{"formula": "ZrHfO₄", "sg": "Pc", "case": "W(Hf)-Hᵢ, spin-1/2 center of approximate C1 symmetry in the 0 charge state, polar o-phase, Hf and Zr ordered on alternate (001) planes", "xc": "HSE06", "spin population summed over all H atoms [electrons]": -0.01, "spin population summed over all Hf atoms [electrons]": 0.01, "spin population summed over all O atoms [electrons]": 0.18, "spin population summed over all W atoms [electrons]": 0.80, "spin population summed over all Zr atoms [electrons]": 0.03}